{"formula": "4H-SiC", "sg": "#186", "case": "Be(C) defect, 4H structure, beryllium relaxes away from the quasi-cubic carbon site to resemble an interstitial next to a vacancy, net charge +4, ignoring scattering by free carriers, mean over all directions", "xc": "PBEsol (partly with r2SCAN force constants) + T-matrix and Boltzmann transport", "remark": "the same calculation in r2SCAN missed its lab check on dopants that give free carriers; the defect's scattering is probably a little low; from a small supercell, whose images affect the defect strongly", "lattice thermal conductivity (LTC) with 1 × 10^17 defects/cm^3 at T = 300 K [W/mK]": 423, "phonon thermal conductivity at 300 K and a defect density of 1 × 10¹⁸ cm⁻³ [W/mK]": 408, "lattice thermal conductivity at 300 K for a defect concentration of 1 × 10¹⁹ cm⁻³ [W/mK]": 326, "phononic thermal conductivity at 300 K with 1 × 10²⁰ defects per cubic centimeter [W/mK]": 176}